YTaB4 [P6/mmm, No. 191]; a learned potential, quasi-harmonic to first order, on a structure that the potential relaxed and DFT didn't; mean linear thermal expansion at 300 K by a learned potential: 5.5 10⁻⁶/K; mean linear thermal expansion from 300 to 1000 K by a learned potential: 7.2 10⁻⁶/K; mean Grüneisen parameter at 300 K by a learned potential: 1.41; thermal pressure coefficient at 300 K by a learned potential: 3.75 MPa/K; thermal expansion along a at 300 K by a learned potential: 4.6 10⁻⁶/K; thermal expansion along b at 300 K by a learned potential: 4.6 10⁻⁶/K
Ti5N2 [C2/c]; a learned potential, quasi-harmonic to first order, on a structure that the potential relaxed and DFT didn't; mean linear thermal expansion at 300 K by a learned potential: 5.5 10⁻⁶/K; mean linear thermal expansion from 300 to 1000 K by a learned potential: 6.6 10⁻⁶/K; mean Grüneisen parameter at 300 K by a learned potential: 1.16; thermal pressure coefficient at 300 K by a learned potential: 2.90 MPa/K